Simulation summary

Within transition-state theory on r2SCAN+rVV10, the reaction Si-Si + H2 → Si-H + H-Si of one molecule with one Si-Si bond in amorphous SiOₓ with x = 1.5 (modelled as Si44O66) (at one 2.36 Å bond picked for a low transition state, with the attacked Si bonded to 2 O and 2 Si, and the leaving Si to 2 O and 2 Si at angles of 97°, 115° and 117° to the bond) (remark: not checked against measurements; the glass is a bond-switching model; other bonds change too; the highest of 2 saddles; no tunnelling or back reaction) is found to have a common logarithm of the preexponential factor A in s⁻¹ (T = 25 °C, zero-point contribution included) of 13.5, an intrinsic rate constant at 400 °C with the molecule in place at the bond (log10 of the value in s⁻¹) of 2.1, a log₁₀ of the pseudo-first-order rate constant per bond in s⁻¹, in equilibrium with gas at 1 bar and 400 °C of -6.9, a common logarithm of the preexponential factor A in s⁻¹ (T = 400 °C, zero-point contribution included) of 12.8, an intrinsic rate constant at 900 °C with the molecule in place at the bond (log10 of the value in s⁻¹) of 6.3 and a log₁₀ of the pseudo-first-order rate constant per bond in s⁻¹, in equilibrium with gas at 1 bar and 900 °C of -1.2.
The reaction Si-O + HCl → Si-Cl + H-O of one molecule with one Si-O bond in amorphous SiOCN (hydrogen content 11 at.%, cell composition Si40O40N18C10H14) (at a typical Si–O–Si linkage of 120°, breaking bond 1.62 Å, target Si bonded to 3 O and 1 N, leaving O to 2 Si) was studied in transition-state theory on r2SCAN+rVV10 (remark: not checked against measurements; the glass is a bond-switching model; rough, as the saddle's unstable mode wasn't resolved; the attacked bond doesn't fully break; a higher saddle may lie on the way; no tunnelling or back reaction), where its common logarithm of the preexponential factor A in s⁻¹ (T = 25 °C, zero-point contribution included) equals 11.4, its intrinsic rate constant at 400 °C with the molecule in place at the bond (log10 of the value in s⁻¹) equals -3.1, its log₁₀ of the pseudo-first-order rate constant per bond in s⁻¹, in equilibrium with gas at 1 bar and 400 °C equals -8.9, its common logarithm of the preexponential factor A in s⁻¹ (T = 400 °C, zero-point contribution included) equals 11.9, its intrinsic rate constant at 900 °C with the molecule in place at the bond (log10 of the value in s⁻¹) equals 3.4 and its log₁₀ of the pseudo-first-order rate constant per bond in s⁻¹, in equilibrium with gas at 1 bar and 900 °C equals -2.7.
The reaction Ge-Se + H2O → Ge-OH + H-Se of one molecule with one Ge-Se bond in glassy GeSe2 (attack on the Ge of an GeSe4 unit at one 2.41 Å bond chosen for a low saddle point, leaving Se shared by 2 Ge with a bridging angle of 108°) was studied in transition-state theory on r2SCAN+rVV10 (remark: not checked against measurements; a learned potential made the glass; the highest of 2 saddles; no tunnelling or back reaction), where its common logarithm of the preexponential factor A in s⁻¹ (T = 25 °C, zero-point contribution included) equals 11.8, its intrinsic rate constant at 400 °C with the molecule in place at the bond (log10 of the value in s⁻¹) equals 6.5, its log₁₀ of the pseudo-first-order rate constant per bond in s⁻¹, in equilibrium with gas at 1 bar and 400 °C equals 2.8, its common logarithm of the preexponential factor A in s⁻¹ (T = 400 °C, zero-point contribution included) equals 11.6, its intrinsic rate constant at 900 °C with the molecule in place at the bond (log10 of the value in s⁻¹) equals 8.5 and its log₁₀ of the pseudo-first-order rate constant per bond in s⁻¹, in equilibrium with gas at 1 bar and 900 °C equals 3.8.